Calculated properties

Formula & Case & Theory & Core-level Cu 2p3/2 binding energy (from the Fermi level, calibrated to one measured line) [eV] & Core-level Cu 2p3/2 binding-energy shift (relative to the substrate's own line) [eV] \\
\hline
bare Cu(111) & surface Cu atom (bonded to 9 Cu, and to N of the adsorbate; 0.1 Å above the adsorbate-free surface's top heavy atom; one of 3 alike) beside adsorbed atomic N, coverage 1.14 per nm² & PBEsol ΔSCF on r2SCAN+rVV10 geometries & 932.80 & -0.01 \\